Compound & Case & Method & Remark & Result \\
\hline
wurtzite ZnO co-doped with Na (16.7% of cation sites) and Al (16.7% of cation sites) & stress-free, one quasi-random Zn32Na8Al8O48 cell, lowest unconstrained path found for polarization reversal in 48 formula units & PBEsol & not checked against measurements & polarization switching barrier 38.6 meV per formula unit \\
wz-AlN with a cation-site Y concentration of 8.33% & stress-free, one quasi-random Al44Y4N48 cell, uniform polarization reversal through the layered hexagonal structure & r²SCAN+rVV10 & not checked against measurements & polarization switching barrier 217.4 meV per formula unit; total energy change on polarization reversal with the dopant configuration frozen 0.6 meV per formula unit \\